Computed values

| Formula | Case | Functional | Remark | Result |
|---|---|---|---|---|
| antipolar Pbca phase of Hf<sub>0.5</sub>Zr<sub>0.5</sub>O<sub>2</sub> with Sr and Ta substituted on 3.12% and 6.25% of the cation sites, respectively | stress-free, one quasi-random Zr15Hf14Ta2SrO64 cell | HSE06 on r²SCAN+rVV10 geometries | not checked against measurements | calculated E<sub>gap</sub> (counting any defect levels) 5.21 eV |
| untwisted (0°) bilayer of MgBr<sub>2</sub> atop GaSe with the bottom-to-top stacking sequence AbbA BcA | sites lettered from the bottom, anions in capitals, strained to a common lattice | rev-vdW-DF2 with spin-orbit coupling | not checked against measurements | calculated E<sub>gap</sub> 1.74 eV |